Simulation summary

r2SCAN, of the electrons alone, at long wavelengths gives ScBO$_{3}$ [No. 15] a refractive index n of 1.956 and a birefringence magnitude of 0.024. When ScBO3 (calcite type, R-3c) is measured, the refractive index is 1.872 (in the basal plane).